Simulation summary

Formula & Case & Theory & Remark & Activation energy of the defect's diffusivity (charge +1, 100 to 400 °C) [eV] & Log10 of the diffusivity's Arrhenius prefactor in cm²/s (charge +1, 100 to 400 °C) \\
\hline
H_i in a-InGaZnO$_4$ (quench rate 3 K/ps) & model 2 (168 atoms/cell) & HSE06 + transition-state theory with r²SCAN prefactors & a learned potential made the glass; the activation energy is too high, to judge by measurements & 1.33 & -0.9 \\